Computed values

| Compound | Space group | System | lab value | Method | Remark | Result |
|---|---|---|---|---|---|---|
| cubic Ag2O | Pn-3m | - | band gap = 1.46 eV (p-type) | HSE03 | - | calculated VBM–CBM gap 0.9 eV |
| monoclinic Cu-Al compound CuAl3 | C2/m | - | - | PET-OMat-S (machine-learned potential) | - | cell volume per atom 15 Å^3/atom |
| HfTiSe3Te | - | sheet | - | WC | doubtful: it includes the strain energy of another functional's geometry | formation energy -1.1 eV per atom |
| orthorhombic Ag-Al compound Ag3Al5 | Amm2 | +2.25% uniaxial strain along [001] | - | DFT (PBEsol) | - | electronic density of states near the Fermi level (within about 0.2 eV) 0.343 states/eV per atom; uniaxial tensile stress (negative in compression) 1.554 GPa |